Simulation summary

Hf2Ti2NbC5 [#44] by SevenNet-0 (machine-learned potential) => formation energy from the elements -0.86 eV/atom
TaTiMo10 [#139] by MACE-MPA-0 (machine-learned potential) => formation energy from the elements -0.09 eV/atom
ZnSnO3 [R32] by DFT-LDA => formation energy from the elements -1.81 eV/atom
InScGa2O6 [#146] by DFT-LDA (remark: doubtful: it includes the strain energy of another functional's geometry) => formation energy from the elements -2.47 eV/atom
In4Al4As3PBi4 [#44] by PET-OMat-S (machine-learned potential) => formation energy from the elements -0.09 eV/atom
SnSiO4 [#71] by DFT-LDA (remark: doubtful: it includes the strain energy of another functional's geometry) => formation energy from the elements -2.30 eV/atom
Ge4BiSb3Se10 [Pm] by DFT (PBEsol) => formation energy from the elements -0.22 eV/atom
PdPt5Ge3 [#38] by DFT-LDA => formation energy from the elements -0.40 eV/atom
Hf3ZrN4 [#221] by DFT-LDA (remark: doubtful: it includes the strain energy of another functional's geometry) => formation energy from the elements -2.15 eV/atom
In4Ga2P3As3 [#8] by r2SCAN meta-GGA => formation energy from the elements -0.38 eV/atom
SnGeSe4 [#10] by PBE+D3(BJ) => formation energy from the elements -0.25 eV/atom
Be3ZnSSe3 [R3m] by DFT (PBE) => formation energy from the elements -0.80 eV/atom